{"compound": "orthorhombic ordered Cs0.5Rb0.5Na2BO3", "space_group": "Pmm2", "method": "HSEsol", "remark": "doubtful: it includes the strain energy of another functional's geometry", "energy of mixing from CsNa2BO3 and RbNa2BO3 in the Pmmn structure [meV/atom]": 1.458}